DFT results

| Crystal | Case | Functional | Remark | Overall reaction energy per atom removed [eV] |
|---|---|---|---|---|
| GaF3(01-12) with one added GaF3 unit | reaction Ga* + 3 F* + 2 Zn(C2H5)2(g) → GaF(C2H5)2(g) + 2 ZnF(C2H5)(g) at the added Ga atom (originally bonded to 6 F), 2.01 nm² cell | rev-vdW-DF2//r2SCAN+rVV10 | r2SCAN+rVV10 missed its lab check on which materials etch | 1.21 |
| fluorinated (111)-oriented slab of bixbyite In₂O₃ with 3.4 × 10¹⁴ fluorine atoms per cm² | reaction In* + 3 F* + 2 H2O(g) → In vacancy + InF(OH)2(g) + 2 HF(g) at a top In atom (originally bonded to 3 O and 3 F), 1.78 nm² cell | HSE06-D3(BJ)//r2SCAN+rVV10 | r2SCAN+rVV10 missed its lab check on which materials etch | 6.63 |
| bare alpha-Al₂O₃(0001) | reaction Al* + 3 HCl(g) + en(g) → Al vacancy holding 3 H + AlCl3(en)(g) (en = ethylenediamine) at a top Al atom (originally bonded to 3 O), 1.37 nm² cell | RPBE//r2SCAN+rVV10 | not checked against measurements | -2.63 |
| fluorinated anatase TiO₂(101) at an F density of 10.3 per nm² | reaction Ti* + 4 F* + 4 HCOOH(g) → Ti vacancy + Ti(HCOO)4(g) + 4 HF(g) at a top Ti atom (originally bonded to 4 O and 2 F), 1.16 nm² cell | rev-vdW-DF2//r2SCAN+rVV10 | r2SCAN+rVV10 missed its lab check on which materials etch | 4.61 |